{"compound": "KYS2", "space_group": "R-3m, rhombohedral", "system": "+3% uniaxial strain along [1-100]", "method": "MACE-MPA-0 (machine-learned potential)", "ΔE vs. the undeformed cell [meV per atom]": 5.372, "axial stress under uniaxial loading (tensile positive) [GPa]": 2.194}
{"compound": "delafossite YCuO2", "space_group": "R-3m, rhombohedral", "system": "+1% uniaxial strain along [0001]", "method": "SevenNet-0 (machine-learned potential)", "ΔE vs. the undeformed cell [meV per atom]": 0.965, "axial stress under uniaxial loading (tensile positive) [GPa]": 1.978}
{"compound": "InAlN2", "space_group": "P3m1", "system": "-1.5% uniaxial strain along [0001]", "method": "MACE-MPA-0 (machine-learned potential)", "ΔE vs. the undeformed cell [meV per atom]": 2.088, "axial stress under uniaxial loading (tensile positive) [GPa]": -3.308}
{"compound": "SnGeSe4", "space_group": "P-3m1, trigonal", "system": "+2.4% uniaxial strain along [0001]", "method": "r2SCAN+D3(BJ)", "ΔE vs. the undeformed cell [meV per atom]": 0.938, "axial stress under uniaxial loading (tensile positive) [GPa]": 0.590}